First-principles data

Formula	Space group	Method	Result
triclinic Li2TlMnCl8	P-1, triclinic	r2SCAN+U	electron effective mass along [1−10] 0.52 mₑ; me* at 4° from [11−1] 17 mₑ; me* at 8° from [111] 37 mₑ
triclinic C4H8N10O6	P-1, triclinic	r2SCAN+rVV10	energy above the hull (EAH) 534 meV/atom; E_coh per atom 4.22 eV atom⁻¹; mass per unit volume 1.83 g/cm^3
tetragonal V5RhGe2	P-4m2, tetragonal	r²SCAN	EFG tensor eigenvalue Vzz for Rh 6.07 ×10²¹ V/m²; asymmetry parameter of the electric field gradient at Rh 0.00; EFG tensor eigenvalue Vzz for Ge -4.03 ×10²¹ V/m²; asymmetry parameter of the electric field gradient at Ge 0.66; absolute value of the nuclear quadrupole coupling constant of germanium 19.1 MHz; frequency of the uppermost Ge NQR line 3.06 MHz
tetragonal MgHf2Pd9	P4/mmm, tetragonal	r²SCAN	formation energy per atom -0.8 eV atom⁻¹